Computed values

Within r2SCAN+rVV10, MeSH adsorbed on bare Co(0001) (coverage 1.19 per nm², intact) (remark: this method missed its lab check; at best metastable, as a reacted form is lower in r2SCAN+rVV10) is found to have an adsorption energy (negative if bound) of -1.32 eV.
Within DFT-r2SCAN, an O atom (bonded to 3 In; to 4 In without the defect; 3.02 Å from the defect) at an O vacancy holding one H (charge -1; as H on metal; the missing O was bonded to 2 In and 2 Zn; nearest metals Zn at 1.9 Å, In at 1.9 Å, Zn at 2.3 Å, In at 2.6 Å and Zn at 3.7 Å) in amorphous oxide with a metal composition of In:Ga:Zn = 2:1:3 (remark: not checked against measurements; a learned potential made the glass; it may ionize in a larger cell; metals trap two of the electrons, and in HSE06 such forms are almost never as stable as charge +1; without the cell's charged background, about 0.2 eV higher per unit of positive charge; with the core hole its sign may differ) is found to have an initial-state O 1s core-level binding energy shift relative to the O average in the defect-free film of -0.32 eV and an initial-state oxygen 1s core-electron binding energy minus that of the same atom without the defect of -0.38 eV.
Within PBEsol + a Boltzmann size-effect model, hexagonal HfRuP (no grain boundaries, completely diffuse surface scattering, orientation average) (remark: not checked against measurements; its bulk resistivity comes from a calculation that missed its lab check; the lattice has imaginary phonons at 295 K in one or more functionals; the mean free path is too short for Boltzmann transport to be reliable) is found to have a ρ$_{film}$ (5 nm, 295 K) of 336 μΩ cm, a ρ$_{film}$ (10 nm, 295 K) of 322 μΩ cm, a ρ$_{film}$ (20 nm, 295 K) of 315 μΩ cm and a ρ$_{film}$ (50 nm, 295 K) of 311 μΩ cm.
Within optB88-vdW//rev-vdW-DF2, the CH$_3$CH(CH$_3$)NCCHNC(CH$_3$)CH$_3$* fragmentation step giving CH$_3$CH(CH$_3$)NCCHN* + CH$_3$CCH$_3$* on a CoSi(100) slab with an Co/Si mixed termination (remark: not checked against measurements) is found to have a reaction energy relative to isolated adsorbed species, without coadsorbate interactions of 0.18 eV.
The reaction Hf(OtBu)4 → C16H35HfO4* + H* (by C-H scission; Hf(OtBu)4 = tetrakis(tert-butoxo)hafnium) at a full inhibitor layer of aniline (bound by aniline → C6H6N* + ½ H2; 1.9 per nm²) on bare Ru(0001) (1.57 nm² cell) was studied in rev-vdW-DF2//r2SCAN+rVV10 (remark: not checked against measurements), where its transition-state level, with the zero of energy at the separated reactants equals 0.14 eV, its transition-state energy relative to the adsorbed state equals 1.06 eV, its transition-state energy difference between the inhibited and uninhibited surfaces (inhibited − uninhibited, each at its best site) equals 1.69 eV and its energy of the adsorbed products relative to the separated reactants equals -0.36 eV.
a single Ag adatom on the Ni(111) surface was studied in RPBE (remark: the same calculation in r2SCAN+rVV10 missed its lab check on metal adatoms), where its E$_{ad}$, free-atom reference (negative for exothermic adsorption) equals -1.971 eV.
A self-supporting film (orientation (110), thickness 0.42 nm) of cubic Al (Fm$\bar{3}$m, cubic) (conduction along [001] at 300 K, 3 atomic planes thick) was studied in PBEsol on rescaled r2SCAN geometries (remark: not checked against measurements), where its width-normalized ballistic conductance at ΔE$_F$ = -0.2 eV equals 6.71 G₀/nm, its width-normalized ballistic conductance at ΔE$_F$ = -0.1 eV equals 6.71 G₀/nm, its width-normalized ballistic conductance at ΔE$_F$ = +0.1 eV equals 6.80 G₀/nm and its width-normalized ballistic conductance at ΔE$_F$ = +0.2 eV equals 7.10 G₀/nm.
C$_{Ga}$ in As1 Ga1 (-1 charge state, 1 × 10²⁰ defects per cm³, excluding phonon scattering by free carriers) was studied in r2SCAN + T-matrix and Boltzmann transport (remark: this method missed its lab check on dopants that give free carriers; the defect's scattering is probably a little low), where its average rate of phonon scattering by defects at 0.5 THz equals 0.14 ns⁻¹, its average rate of phonon scattering by defects at 1 THz equals 3.0 ns⁻¹, its average rate of phonon scattering by defects at 1.5 THz equals 26 ns⁻¹, its average rate of phonon scattering by defects at 2 THz equals 63 ns⁻¹, its average rate of phonon scattering by defects at 3 THz equals 45 ns⁻¹ and its average rate of phonon scattering by defects at 4 THz equals 68 ns⁻¹.
The reaction O-H* + InCp → O-In* + CpH (InCp = (cyclopentadienyl)indium) on amorphous Al$_2$O$_3$ with 7.2 OH/nm² (in-plane cell area 1.11 nm²) was studied in optB88-vdW//r2SCAN+rVV10 (remark: not checked against measurements; one patch of a glass that a learned potential made; the slab has a lower form), where its energy of the adsorbed products relative to the separated reactants equals -1.03 eV, its energy of the separated products relative to the separated reactants equals -0.46 eV and its desorption energy of the gaseous by-product equals 0.57 eV.
Within DFT-r2SCAN, an O atom (bonded to 1 In, 1 Ga and 2 Zn at 1.88 to 2.48 Å) in amorphous In-Ga-Zn oxide (In:Ga:Zn = 2:1:1) (defect-free, quenched sample 1) (remark: such values missed their lab check; a learned potential made the glass) is found to have a ¹⁷O QCC (C_Q) of 4.40 MHz and a η$_Q$ of 0.61.
Within scalar-relativistic LDA, an isolated neutral Ca–Ca atom pair (lowest-energy state found, with respect to the isolated atoms) (remark: not checked against measurements) is found to have an E$_{int}$ at R = 1.8 Å of 5.546 eV, an E$_{int}$ at R = 2 Å of 3.121 eV, an E$_{int}$ at R = 2.2 Å of 1.973 eV, an E$_{int}$ at R = 2.4 Å of 1.360 eV, an E$_{int}$ at R = 2.6 Å of 1.016 eV and an E$_{int}$ at R = 2.8 Å of 0.648 eV.
An In atom (bonded to 5 O; 2.27 Å from the defect) at an O vacancy (charge +2; the missing O was bonded to 1 In, 1 Ga and 1 Zn; nearest metals Ga at 2.2 Å, In at 2.3 Å, Zn at 2.3 Å, Zn at 2.7 Å and Zn at 3.2 Å) in amorphous InGaZnO4 (cooled at 3 K/ps) was studied in DFT-r2SCAN (remark: such values missed their lab check, which had only other elements; a learned potential made the glass), where its C_Q(¹¹⁵In) equals 236 MHz and its η$_Q$ equals 0.61.
An O atom (bonded to 3 In and 1 Zn; 3.18 Å from the defect) at interstitial H (charge +1; as a hydroxyl; nearest metals Ga at 2.4 Å, Zn at 2.6 Å, Zn at 2.8 Å, Ga at 2.8 Å and In at 3.0 Å) in amorphous oxide with a metal composition of In:Ga:Zn = 1:1:2 was studied in DFT-r2SCAN (remark: such values missed their lab check; a learned potential made the glass), where its ¹⁷O QCC (C_Q) equals 2.70 MHz and its η$_Q$ equals 0.57.
Within DFT-PBEsol, wurtzite GaN with Mg on 16.7% of the cation sites and Hf on 16.7% of the cation sites (stress-free, one quasi-random Ga32Mg8Hf8N48 cell) (remark: the same calculation in r2SCAN+rVV10 missed its lab check) is found to have an ε$_∞$,⊥ of 6.08 and a high-frequency relative permittivity ε$_∞$ along c of 6.32.
Within r2SCAN+rVV10, antipolar orthorhombic Pbca ZrO$_2$ with a cerium cation fraction of 6.25% (epitaxially strained to the (001) plane of the polar phase at 0% biaxial strain, in its own lowest-energy orientation, single Zr$_{30}$Ce$_2$O$_{64}$ SQS) is found to have a CN_eff(Ce) of 6.8, an average bond length of Ce of 2.264 angstrom, a CN_eff(Zr) of 6.8, an average bond length of Zr of 2.152 angstrom, a CN_eff(O) of 3.4 and an average bond length of O of 2.155 angstrom.
a freestanding (111)-oriented monoclinic ZrO$_2$ (P21/c) thin film with a thickness of 5 cation layers (2 O replaced by 2 F apiece on each surface per 49 Å² cell) was studied in r2SCAN+rVV10 (remark: the same calculation in HSE06 missed its lab check; the k-mesh can miss a band edge), where its ionization energy from the bulk VBM averaged over both surfaces equals 8.46 eV.